Calculated properties

Au$_3$Hf$_2$ (P4/nmm) by r²SCAN+SOC → density of states within about 0.2 eV of the Fermi level 0.284 states/eV per atom